crystal; case; method; remark; result
Ti(CH2)* on Si-terminated TiSi2(021) (C49 phase, cell with a < c < b); -; optB88-vdW//rev-vdW-DF2; the same calculation in rev-vdW-DF2 missed its lab check; formation energy (reference species: Ti(s), CH4(g), H2(g)) 0.20 eV
atomic oxygen adsorbed on ruthenium (0001) with C2H5 preadsorbed at 5.9 per nm²; 1.02 nm² cell; rev-vdW-DF2; this method missed its lab check on clean surfaces; "formation energy ΔE_f with respect to gaseous H2O and H2 -0.48 eV; E_ads − E_ads(clean surface), positive if weaker 0.15 eV"
cyclo[CH(O)CHCH2CHCHCH]* on Rh(211); -; RPBE//rev-vdW-DF2; the same calculation in rev-vdW-DF2 missed its lab check; energy of formation from H2O(g), CH4(g) and H2(g) 7.75 eV
interstitial H near the interface of Hf0.5Zr0.5O2/SiO2 on Si(001); 2.0 Å into the amorphous Hf0.5Zr0.5O2 from interface 3, the second interface of SiO2 with Hf0.5Zr0.5O2, bonded to 1 O at charge +1, bonded to 1 Hf + 1 Zr at charge -1, Fermi level at the VBM of Si, against H2 molecules; DFT-HSE06; "one site in one model; its depth differs with its charge; not checked against measurements"; defect formation energy E_f for q = -1 0.84 eV
F on O's site in amorphous In-Ga-Zn oxide (In:Ga:Zn = 1:2:1); mean over sites, Fermi level at the conduction band minimum, against ½F2 and ½O2; DFT-r2SCAN; "a learned potential made the glass; not checked against measurements; some of its traps are shallow in r2SCAN, and may ionise in a larger cell"; E^f (q = -1) 0.46 eV
Si(CH3)(OCH(CH2N(CH3)2)(CH3)) adsorbed on Ni(111); -; r²SCAN+rVV10//rev-vdW-DF2; the same calculation in rev-vdW-DF2 missed its lab check; E_f vs. CH4(g), SiH4(g), H2O(g), NH3(g) and H2(g) 2.21 eV
N dopant at the O site of amorphous In-Ga-O with cation ratio In:Ga = 1:1; at an O site originally bonded to Ga at 1.82 Å, In at 2.03 Å, Ga at 2.11 Å, Fermi level at the conduction band minimum, against ½N2 and ½O2; DFT-r2SCAN; "a learned potential made the glass; not checked against measurements, and a related check on crystals missed; a single hole may be bound too weakly; one site in one model; includes a lasting rearrangement of the glass"; E^f (q = 0) 4.54 eV
SiCl2SiCl3 adsorbed on Mo/Si-terminated tetragonal MoSi2(110); -; RPBE//rev-vdW-DF2; the same calculation in rev-vdW-DF2 missed its lab check; energy of formation from HCl(g), SiH4(g) and H2(g) -4.07 eV
single Cl-for-O substitution in an amorphous oxide with cation composition In:Ga:Zn = 3:1:1; mean over sites, Fermi level at the conduction band minimum, against ½Cl2 and ½O2; DD-PBE0; "a learned potential made the glass; not checked against measurements; the sites that gave a value needn't be typical; some sites trap no further electrons; some of its traps are shallow in r2SCAN, and may ionise in a larger cell"; E^f (q = -1) 2.97 eV
Mo(CH3C(CH2)(CH3)N)((CH3)3CN)(N(CH3)2)2 adsorbed on Mo(110); -; rev-vdW-DF2; "this method missed its lab check; some starts fell apart, so it may be short-lived"; formation energy taking Mo(s), CH4(g), NH3(g) and H2(g) as the reference states 6.14 eV
Ti(NH2) adsorbate on the N/Ti-terminated TiN(100) facet; -; optB88-vdW//rev-vdW-DF2; the same calculation in rev-vdW-DF2 missed its lab check; formation energy (reference species: Ti(s), NH3(g), H2(g)) 0.27 eV
Ta monovacancy in a-Ta4N; mean over sites; PBEsol on r²SCAN geometries; "not checked against measurements; a learned potential made the glass; sites were chosen for an easy hop of the host's atom"; defect formation energy with the Ta chemical potential taken from bulk Ta 3.15 eV